crystal	case	method	remark	result
OH/H-terminated Ge(100)-(2×1) (one of each per dimer, all OH on the same side of the dimer row)	O atom (in CHO; bonded to C, and to Ge of the surface) of reacted CO (turned into CHO2 (with OH from the slab, on Ge)), at a coverage of 0.78/nm²	r2SCAN ΔSCF on r2SCAN+rVV10 geometries	not checked against measurements; other products may be lower	EB(O 1s) − EB(O 1s, O bonded to C in CO gas) -5.53 eV; initial-state contribution to the oxygen 1s chemical shift from oxygen bonded to carbon in CO vapour -1.54 eV; final-state term of ΔBE(O 1s) vs. gas-phase CO (reference O bonded to C) -3.99 eV
amorphous Ga-Zn-O with Ga:Zn = 1:1	O atom (of a hydroxyl; neighbours Zn at 1.94 Å (which has 4 O), Zn at 2.05 Å (6 O); H at 0.975 Å; 0.97 Å from the defect) at interstitial H (charge -1; as a hydroxyl; nearest metals Zn at 2.2 Å, Zn at 2.5 Å, Ga at 2.7 Å, Ga at 2.8 Å and Ga at 3.0 Å)	LAK ΔSCF on r2SCAN geometries	a learned potential made the glass; metals trap two of the electrons; without the cell's charged background, about 0.2 eV higher per unit of positive charge	ΔBE(O 1s) relative to the O mean in the defect-free film 0.59 eV
amorphous In-Ga-Zn-O (In:Ga:Zn = 2:3:1)	O atom (of a hydroxyl; neighbours Ga at 1.88 Å (which has 4 O), In at 2.22 Å (5 O); H at 0.978 Å; 0.98 Å from the defect) at interstitial H (charge +1; as a hydroxyl; nearest metals Ga at 2.3 Å, Zn at 2.5 Å, In at 2.6 Å, Ga at 3.0 Å and In at 3.2 Å)	r2SCAN ΔSCF	a learned potential made the glass; without the cell's charged background, about 0.2 eV higher per unit of positive charge	ΔBE(O 1s) relative to the O mean in the defect-free film 1.75 eV
a-ZrO₂-coated a-SiO₂	O atom (bonded to 3 Zr at 2.00 to 2.24 Å; 3.5 Å from the defect's centre; 4.4 Å into the amorphous ZrO2 from the interface) at interstitial H (charge -1; 3.1 Å into the amorphous ZrO2 from the interface) in a stack	HSE06 ΔSCF	atoms' shifts narrowly missed their lab check; one small model of the interface	XPS binding-energy shift of O 1s from the same atom's defect-free value -0.12 eV
amorphous Ga-Zn-O with Ga:Zn = 5:1	O atom (neighbours Ga at 1.83 Å (which has 4 O), Ga at 1.92 Å (5 O), Ga at 2.05 Å (5 O)), undefected host, quenched structure no. 6	LAK ΔSCF on r2SCAN geometries	not checked against measurements; a learned potential made the glass	ΔBE(O 1s) relative to the O mean in the defect-free film -0.09 eV
amorphous SiO2 between W(110) electrodes with 1.8 more O per nm²	O atom (bonded to 1 Si at 1.58 Å and 1 Al at 1.74 Å with an angle of 142°; bonded to the added Al; 3.6 Å into the amorphous SiO2 from the electrode's outer plane) at Al on Si's site (3.0 Å into the amorphous SiO2 from the electrode's outer plane) in a stack	PBEsol ΔSCF on r2SCAN geometries	atoms' shifts narrowly missed their lab check; one small model of the interface; the stack has a lower, rebuilt form; includes a wider rearrangement of the stack; the shift's zero is unsure by a few tenths of an eV	ΔEB(O 1s) relative to the mean EB 3 to 5.5 Å from the metal in amorphous SiO₂ without the defect -1.04 eV; initial-state contribution to the O 1s core-level shift relative to the average line 3 to 5.5 Å from the metal in defect-free amorphous SiO₂ -0.86 eV; final-state (screening) contribution to the O 1s binding-energy shift with respect to the mean peak position 3–5.5 Å from the metal in amorphous SiO₂ without the defect -0.18 eV
SiO₂ on the (110) surface of Si₀.₇₅Ge₀.₂₅ constrained in plane to the silicon lattice	O atom (bonded to 2 Si at 1.62 Å with an angle of 132°; 3.3 Å from the defect's centre; 2.4 Å into the amorphous SiO2 from the interface) at a Si dangling bond (backed by three Si, a centre of the Pb family) with added F (charge 0; 0.1 Å into the Si0.75Ge0.25 from the interface) in a stack	PBEsol ΔSCF on HSE06 geometries	atoms' shifts narrowly missed their lab check; one small model of the interface	XPS binding-energy shift of O 1s from the same atom's defect-free value -0.07 eV; O 1s core-level shift in the initial-state approximation, with respect to the same atom in the absence of the defect -0.11 eV; final-state contribution to the O 1s core-level shift relative to the same atom without the defect 0.04 eV
amorphous In-Ga-Zn oxide (In:Ga:Zn = 5:1:6)	O atom (neighbours Zn at 1.96 Å (which has 4 O), Zn at 1.98 Å (4 O), Zn at 2.03 Å (4 O), In at 2.20 Å (5 O); 2.44 Å from the defect) at an O vacancy (charge 0; the missing O was bonded to 2 In and 2 Zn; nearest metals In at 1.6 Å, In at 1.9 Å, Zn at 2.3 Å, Zn at 2.7 Å and Zn at 2.9 Å)	LAK ΔSCF on r2SCAN geometries	not checked against measurements; a learned potential made the glass	ΔBE(O 1s) relative to the O mean in the defect-free film 0.53 eV
amorphous HfO2 between W(110) electrodes with 6.2 more O per nm²	added O atom (bonded to 3 W at 2.03 to 2.08 Å; 1.3 Å outside the electrode's outer plane) at interstitial O (1.3 Å outside the electrode's outer plane) in a stack	LAK ΔSCF on r2SCAN geometries	atoms' shifts narrowly missed their lab check; one small model of the interface; the stack has a lower, rebuilt form; includes a wider rearrangement of the stack; the shift's zero is unsure by a few tenths of an eV	ΔEB(O 1s) relative to the mean EB 3 to 5.5 Å from the metal in amorphous HfO₂ without the defect -0.66 eV
amorphous In-Ga-O with In:Ga = 1:5	O atom (of a hydroxyl; neighbours Ga at 1.95 Å (which has 4 O), In at 2.23 Å (6 O); H at 0.982 Å; 0.98 Å from the defect) at an O vacancy holding two H (charge +2; as one H on metal and a hydroxyl; the missing O was bonded to 1 In and 2 Ga; nearest metals Ga at 1.8 Å, Ga at 1.9 Å, In at 2.3 Å, Ga at 3.1 Å and Ga at 3.3 Å)	HSE06 ΔSCF on r2SCAN geometries	a learned potential made the glass; without the cell's charged background, about 0.2 eV higher per unit of positive charge	ΔBE(O 1s) relative to the O mean in the defect-free film 1.17 eV
clean (101̄0)-oriented GaN surface	O atom (in O4Ru; bonded to Ru, and to 2 Ga of the surface) of reacted RuO4 (split into O3Ru (on Ga and N) and O (on Ga)), at a coverage of 1.01/nm²	r2SCAN ΔSCF on r2SCAN+rVV10 geometries	not checked against measurements; other products may be lower; less sure, as electrons probably drifted into a level that the hole pulls down	EB(O 1s) − EB(O 1s, O bonded to Ru in RuO₄ gas) -4.76 eV; final-state term of ΔBE(O 1s) vs. gas-phase RuO₄ (reference O bonded to Ru) -2.02 eV
hydroxylated (0001) surface of hexagonal La₂O₃ with 10.0 OH groups per nm²	surface O atom (bonded to 2 La, and to Ti of the adsorbate; 0.1 Å below the adsorbate-free surface's top heavy atom) beside the adsorbed product of the step O-H* + Ti(NMe2)4 → O-Ti(NMe2)3* + HNMe2, at a coverage of 0.83/nm²	r2SCAN ΔSCF on r2SCAN+rVV10 geometries	its lab check passed, but had no case like this; one of several forms of this termination; the surface is metastable, as it has a lower form; the substrate's O line converged slowly; the product may have lower forms; a little less sure, as it converged slowly	ΔBE(O 1s) vs. the substrate peak 0.80 eV; final-state term of ΔEB(O 1s) relative to the substrate peak 0.11 eV
bare Rh(111)	O atom (in C4CrO4; bonded to C, and to Rh of the surface; one of 2 alike) of reacted Cr(CO)6 (split into C4CrO4 (on Rh) and 2 × CO (on Rh)), coverage 1.01 per nm²	RPBE ΔSCF on r2SCAN+rVV10 geometries	not checked against measurements; other products may be lower	O 1s binding energy shift relative to O bonded to C in gas-phase Cr(CO)₆ (work function of the adsorbate-free surface added) -3.71 eV
nitrided SiO2 on the polar faces of 4H-SiC	O atom (bonded to 2 Si at 1.65 Å with an angle of 134°; 1.5 Å from the defect's centre; 0.9 Å into the amorphous SiO2 from the interface at the Si face (0001) of 4H-SiC) at an O vacancy with added H (charge 0; spin moment 1 μB; 1.6 Å into the amorphous SiO2 from the interface at the Si face (0001) of 4H-SiC) in a stack	HSE06 ΔSCF	atoms' shifts narrowly missed their lab check; one small model of the interface; the mean of any spin-split line; a lower structure may be missing	O 1s binding energy shift relative to the average inside the defect-free amorphous SiO₂ -0.74 eV
amorphous In-Zn-O with In:Zn = 1:2	O atom (neighbours Zn at 1.98 Å (which has 4 O), Zn at 1.99 Å (4 O), Zn at 2.02 Å (4 O), In at 2.15 Å (5 O)), undefected host, quenched structure no. 4	HSE06 ΔSCF on r2SCAN geometries	not checked against measurements; a learned potential made the glass	ΔBE(O 1s) relative to the O mean in the defect-free film 0.47 eV
metal-insulator-metal stack (amorphous SiO₂, TiN(001) electrodes, O excess of 1.7 atoms/nm²)	O atom (bonded to 1 Si at 1.61 Å and 1 Ti at 1.96 Å with an angle of 130°; 2.4 Å from the defect's centre; 2.0 Å into the amorphous SiO2 from the electrode's outer plane) at an O vacancy (2.0 Å into the amorphous SiO2 from the electrode's outer plane) in a stack	PBEsol ΔSCF on r2SCAN geometries	atoms' shifts narrowly missed their lab check; one small model of the interface	XPS binding-energy shift of O 1s from the same atom's defect-free value -0.14 eV; O 1s core-level shift in the initial-state approximation, with respect to the same atom in the absence of the defect 0.12 eV; final-state contribution to the O 1s core-level shift relative to the same atom without the defect -0.26 eV